DFT results

HSE06 gives an O vacancy near the interface of SiO2 on Si3N4 (model 2) (d = 5.4 Å from interface 1 into a-SiO₂, local coordination 2 × Si) (remark: one site in one model; its rebonding leaves an atom further out short of a bond; this method missed its lab check) an ε(+2/0) − E_VBM, a-Si₃N₄ of 0.26 eV, a (+2/0) charge transition level below the CBM of amorphous Si₃N₄ of 4.19 eV, an ε(+2/0) − E_VBM, a-SiO₂ of 2.94 eV and a (+2/0) charge transition level below the CBM of amorphous SiO₂ of 4.53 eV.

HSE06 gives N vacancy in the vicinity of the a-Si₃N₄/a-Al₂O₃ interface (d = 3.1 Å from interface 2 into a-Si₃N₄, local coordination 3 × Si) (remark: one site in one model; not converged with the cell's size; this method missed its lab check) an ε(+1/-1) − E_VBM, a-Si₃N₄ of 2.73 eV, a (+1/-1) charge transition level below the CBM of amorphous Si₃N₄ of 1.72 eV, an ε(+1/-1) − E_VBM, a-Al₂O₃ of 4.86 eV and a (+1/-1) charge transition level below the CBM of amorphous Al₂O₃ of 0.58 eV.

HSE06 gives V_Al near the interfaces of Si₃N₄ on polar-terminated Al₀.₂₅Ga₀.₇₅N (3.9 Å inside Al₀.₂₅Ga₀.₇₅N from its N-polar (0001̄) interface with Si₃N₄ (interface 2), bonded to 4 N) (remark: one site in one model; this method missed its lab check) an ε(0/-1) − E_VBM, a-Si₃N₄ of 1.15 eV and a (0/-1) charge transition level below the CBM of amorphous Si₃N₄ of 3.30 eV.